tetragonal Ta2Si in I4/mcm, orientation-averaged, single crystal, diffuse surface scattering (p = 0) by RPBE + a Boltzmann size-effect model (remark: not checked against measurements; its bulk resistivity comes from a calculation that missed its lab check) => resistivity at 295 K for a film thickness of 5 nm 58.0 micro-ohm cm, resistivity at 295 K for a film thickness of 10 nm 49.0 micro-ohm cm, resistivity at 295 K for a film thickness of 20 nm 44.6 micro-ohm cm, resistivity at 295 K for a film thickness of 50 nm 42.1 micro-ohm cm
single O2 molecule in an interstitial position in amorphous 1:2 Ga-Zn oxide, charge -2, as a peroxide ion, with O bonded to Zn at 2.03 Å, Zn at 2.11 Å, Zn at 2.14 Å, and O bonded to Ga at 1.97 Å by r2SCAN (remark: a learned potential made the glass) => O–O bond distance 1.506 angstrom, highest harmonic LVM wavenumber of the defect in a rigid host 810 1/cm, mean atoms-in-molecules (AIM) charge of that oxygen -0.70 e
α-quartz SiO2(0001) with 9.7 geminal silanols per nm², following F-for-OH substitution at 6.3 per nm², reaction OH(surface) + 1/2 F2(g) → F(surface) + 1/2 O2(g) + 1/2 H2(g), 1.44 nm² supercell by HSE06//r²SCAN+rVV10 (remark: not checked against measurements) => average reaction energy from zero to this coverage -0.51 eV
pristine NiSi(010) in the Pnma setting with b as the smallest lattice parameter, O atom (in C2H3O; bonded to C, and to Si of the surface) of reacted acetic acid (split into C2H3O (on Ni and Si) and OH (on Si)), surface coverage 0.89 nm⁻² by PBEsol ΔSCF on r²SCAN+rVV10 geometries (remark: not checked against measurements; the thin slab distorts; the surface is metastable, as it has a lower form; other products may be lower) => O 1s binding energy shift relative to O bonded to C in gas-phase AcOH (work function of the adsorbate-free surface added) -2.08 eV
monoclinic (P21/c) Hf0.5Zr0.5O2 with Y on 18.8% of the cation sites and compensating vacancies on 4.69% of the O sites, stress-free, one quasi-random Hf13Zr13Y6O61 cell by r²SCAN+rVV10 => average AIM (Bader) charge of Y 2.24 e, average AIM (Bader) charge of Hf 2.72 e, average AIM (Bader) charge of Zr 2.66 e, average AIM (Bader) charge of O -1.37 e
amorphous multicomponent oxide with In, Ga and Zn cations in a mole ratio of 3:1:2, In atom (neighbours O at 2.04, 2.05, 2.14 and 2.18 Å; nearest metal Ga at 3.06 Å; 3.31 Å from the defect) at an O vacancy (charge +2; the missing O was bonded to 2 In and 1 Ga; nearest metals Ga at 2.4 Å, In at 2.6 Å, Ga at 3.2 Å, In at 3.3 Å and Zn at 3.4 Å) by LAK on r²SCAN geometries (remark: such values missed their lab check, which had only other elements; a learned potential made the glass) => quadrupole coupling constant C_Q of ¹¹⁵In 341 MHz, asymmetry parameter η of the electric field gradient tensor 0.71
O-site vacancy in a low-density amorphous InGaZnO4 model (4.75 g/cm³), number of atoms: 168, sample index: 6 by HISS (remark: a learned potential made the glass; not checked against measurements) => depth of the thermodynamic transition level ε(+2/0) below the CBM, using the most stable site for each charge 0.30 eV
amorphous Ga2O3, O atom (neighbours Ga at 1.87 Å (which has 4 O), Ga at 1.88 Å (5 O), Ga at 1.89 Å (4 O); 2.4 Å from the defect) at an O vacancy (charge 0; the missing O was bonded to 4 Ga; nearest metals Ga at 1.5 Å, Ga at 1.8 Å, Ga at 2.3 Å, Ga at 2.3 Å and Ga at 3.4 Å) by r²SCAN with a full core hole (remark: such values missed their lab check; a learned potential made the glass) => change in oxygen K-edge X-ray absorption onset energy from that of the same atom without the defect 0.01 eV, O K-edge XANES centroid shift (same atom, with defect minus without) -0.20 eV
the reaction SiF* → F* + Si* on Ni-terminated δ-Ni2Si(100) (axes b < a < c) by harmonic transition-state theory on r²SCAN+rVV10//rev-vdW-DF2 (remark: the same calculation in rev-vdW-DF2 missed its lab check on barriers; the surface itself rearranges) => log10 of the backward rate constant in site⁻¹ s⁻¹ at 300 °C and unit coverages 8.2
gas-phase dissociative ionization e⁻ + BHEt2 → BHEt + C2H5⁺ + 2 e⁻ by CCSD(T)//ωB97X-D3(BJ) (remark: not checked against measurements) => thermodynamic threshold (T = 0 K) 12.37 eV
P at the Σ7 (321)[-111] symmetric tilt grain boundary in bcc W, one solute atom per 0.94 nm² by PBEsol (remark: only its sign in r2SCAN was checked against measurements) => effect of solute on work of separation, per solute atom, Rice-Wang (positive = cohesion-enhancing, negative = embrittling), ground-state solute site on either fracture surface -1.26 eV
gas-phase dissociative ionization e⁻ + BMe(OH)2 → BMe(OH)⁺ + OH + 2 e⁻ by ωB97M-V//ωB97X-D3(BJ) (remark: not checked against measurements) => thermodynamic threshold (T = 0 K) 12.38 eV